* a-InGaZnO4 with OH coverage of 6.9 nm⁻², surface O atom (bonded to H and In, and to Sn of the adsorbate; donating an H bond to O; 0.2 Å above the adsorbate-free surface's top heavy atom) beside the adsorbed product of the step O-Sn(OMe)3* + H2O → O-Sn(OH)(OMe)2* + MeOH (earlier: Sn(OMe)4 monomer binds at O-H and loses OMe as MeOH), adsorption density 0.86 nm⁻²: HSE06 ΔSCF on r2SCAN+rVV10 geometries (remark: its lab check passed, but had no case like this; one small patch, and a learned potential made the glass; the surface is metastable, as it has a lower form; the product may have lower forms) EB(O 1s) (adsorbate-free surface E_vac = 0, calibrated to one experimental line) 536.12 eV, O 1s BE shift from the substrate signal 1.59 eV
* hydroxylated monoclinic HfO2 (001) facet with 7.6 μ-OH groups per nm², F atom (bonded to Hf of the surface; F-surface Hf 1.99 Å) of reacted NF3 (split into NO (with O from the slab, on O) and 3 × F (on Hf)), adsorption density 0.95 nm⁻²: HSE06 ΔSCF on r2SCAN+rVV10 geometries (remark: not checked against measurements; other products may be lower) chemical shift ΔEb of the fluorine 1s binding energy relative to fluorine bonded to nitrogen in NF3 vapour -5.81 eV